compound  space group  system  theory  remark  strain component in the direction normal to (0001) [%]
MgSnO₃ (magnesium metastannate)  R3m, rhombohedral  under biaxial strain of +2% in the (0001) plane  rev-vdW-DF2  -  -2.583
Ge₄SnC₃  P3m1, trigonal  under biaxial strain of +0.5% in the (0001) plane  GGA-PBE  -  -0.178
HfSiC₂  P6₃mc, hexagonal  under biaxial strain of -2.25% in the (0001) plane  GGA-PBEsol  -  2.016
1T-hafnium diselenide  P3̄m1, trigonal  under biaxial strain of -4.5% in the (0001) plane  PBE+D3(BJ)  -  1.839
LaLuO3  P3m1  +1.5% biaxial strain in the (0001) plane  GGA-PBE  -  -1.863
Hf₂Zr₂C₃N  R3̄m, rhombohedral  under biaxial strain of -1.2% in the (0001) plane  GGA-PBEsol  -  0.684
TlGaSSe  P3m1, trigonal  under biaxial strain of +1.5% in the (0001) plane  PBE+D3(BJ)  -  -1.063
Fe₂CoMn  R3m, rhombohedral  under biaxial strain of -0.5% in the (0001) plane  GGA-PBE  doubtful  0.105
InAlPAs  R3m, rhombohedral  under biaxial strain of +2% in the (0001) plane  GGA-PBEsol  -  -1.124
Y₂NiAlO₆  R3̄, rhombohedral  under biaxial strain of -1% in the (0001) plane  GGA-PBEsol  -  0.800
NaLiS₂  P3m1, trigonal  under biaxial strain of +0.75% in the (0001) plane  GGA-PBEsol  -  -0.257
Zn2SSe  P3m1  -1.5% biaxial strain in the (0001) plane  GGA-PBE  -  0.859